DFT results

Formula & Symmetry & Case & Method & Result \\
\hline
GaAl3P4 & P-43m & interstitial Cl, an ordered alloy & HSE06 & distance between Cl and its nearest neighbor P in the +1 charge state 2.10 Å; distance between Cl and its nearest neighbor Al in the -1 charge state 2.31 Å \\
InAlP2 & P-4m2 & interstitial Cl & DD-RSH-CAM & distance between Cl and its nearest neighbor P in the +1 charge state 2.17 Å; distance between Cl and its nearest neighbor Al in the 0 charge state 2.14 Å; distance between Cl and its nearest neighbor Al in the -1 charge state 2.33 Å \\